Simulation summary

C32H26P2O4 (P-1) was studied in DFT (LDA), where its electron effective mass m* equals 2.03 mₑ.
Within r2SCAN+D3(BJ), C7H8O2Te (P-1) (under 1 GPa) is found to have an electron effective mass m* of 1.94 mₑ.
Mg4TiSnO8 (P-1) was studied in DFT-PBEsol, where its electron effective mass m* equals 0.88 mₑ.
Within rVV10, C4H4Cl2HgN2 (C2/c) is found to have an electron effective mass m* of 2.40 mₑ.
Within MS1, Cu4Mg2SiGeS8 (Amm2) is found to have an electron effective mass m* of 0.32 mₑ.
Within DFT-PBEsol, Cs2HgSe2 (C2/m) is found to have an electron effective mass m* of 0.37 mₑ.
Within DFT-PBEsol, LaLuSc2Se6 (P3m1) (uniaxial strain ε = -4.5% along [1-100]) (remark: doubtful) is found to have an electron effective mass m* of 0.62 mₑ.
Within DFT-PBEsol, cubic perovskite potassium niobium oxide is found to have an electron effective mass m* of 0.38 mₑ.